Within HSE06+D3, C₂Cl₄N₃P (Cmcm, orthorhombic) (external pressure of 0.5 GPa) is found to have a maximum first-shell P–neighbour separation r_max of 1.607 Å and a volumetric strain of -5.095 %.

Within r²SCAN+rVV10, C10H22MnN4O16P4 (P-1) (at 2.5 GPa) is found to have a maximum first-shell P–neighbour separation r_max of 1.574 Å and a volumetric strain of -7.740 %.

Zn₃P₂O₈ (P1̄, triclinic) was studied in HSE06, where its maximum first-shell P–neighbour separation r_max equals 1.551 Å.

Within r²SCAN+D3(BJ), Sb2PTe3 (Cm) (-1% uniaxial strain along [001]) is found to have a maximum first-shell P–neighbour separation r_max of 3.148 Å and an average transverse strain of 0.373 %.